Q: What does HSE06 on r2SCAN geometries give for an O atom (bonded to 2 In and 1 Zn; 3.27 Å from the defect) at an O vacancy holding two H (charge 0; as two H on metals; the missing O was bonded to 2 In and 1 Ga; nearest metals In at 2.0 Å, Ga at 2.0 Å, In at 2.9 Å, Ga at 3.6 Å and Ga at 3.9 Å) in amorphous InGaZnO4 (remark: such values missed their lab check; a learned potential made the glass; includes a lasting rearrangement of the glass)?
A: The ¹⁷O quadrupolar coupling constant C_Q is 5.29 MHz.